DFT results

Si: the Si(001) surface with 4 Cl and 2 Si added, structure 27499b by r²SCAN → E − E_initial -0.84 eV
HfO2: the (−111) surface of monoclinic HfO2 with 3 O and 2 H added, structure 13740a by PBEsol → E − E_initial -1.28 eV